Q: What does r2SCAN+rVV10 give for the reaction PCl3 → PCl2* + Cl* on Si(100)-(2×1):H with one H per dimer atom (lateral cell area: 1.18 nm²) (remark: this method missed its lab check on barriers)?
A: The energy barrier with respect to the adsorbed state is 1.48 eV and the apparent barrier (transition state vs. separated reactants) is 1.16 eV.

Task: estimate the LAK ΔSCF on r2SCAN geometries result for an O atom (neighbours Ga at 1.88 Å (which has 5 O), In at 2.18 Å (5 O), In at 2.31 Å (7 O); 2.91 Å from the defect) at an O vacancy holding two H (charge 0; as two H on metals; the missing O was bonded to 3 In and 1 Zn; nearest metals In at 2.1 Å, In at 2.2 Å, Zn at 2.3 Å, In at 3.1 Å and In at 3.2 Å) in amorphous 10:1:1 indium-gallium-zinc oxide (remark: not checked against measurements; a learned potential made the glass).
Answer: O 1s core-level shift (CLS) from the mean O binding energy in the pristine film -0.70 eV

Task: estimate the HSE06 ΔSCF on r2SCAN geometries result for an O atom (neighbours Ga at 1.82 Å (which has 4 O), Ga at 2.06 Å (5 O), Zn at 2.06 Å (4 O), In at 2.25 Å (6 O)) in amorphous 2:2:1 indium-gallium-zinc oxide (pristine, quenched model 7) (remark: not checked against measurements; a learned potential made the glass).
Answer: O 1s core-level shift (CLS) from the mean O binding energy in the pristine film 0.34 eV

Q: What does TASK give for Al3Ni [Pnma] (remark: not checked against measurements)?
A: The (ρ₀λ)_a, constant mean free path is 18.8 ×10⁻¹⁶ Ω m², the b-axis ρ₀λ figure of merit in the constant-mean-free-path approximation is 13.2 ×10⁻¹⁶ Ω m², the c-axis ρ₀λ figure of merit in the constant-mean-free-path approximation is 16.7 ×10⁻¹⁶ Ω m² and the orientation-averaged ρ₀λ figure of merit in the constant-mean-free-path approximation is 15.9 ×10⁻¹⁶ Ω m².